Calculated properties

PBEsol gives Si11C in Pm (biaxially strained by -0.5% in the (001) plane) an average DOS within approximately ±0.4 eV of the Fermi level of 0.074 states/eV per atom.

PET-MAD-S 1.6 (machine-learned potential) predicts that Au3Ag in Pmmn has a volume of 17.8 A^3/atom.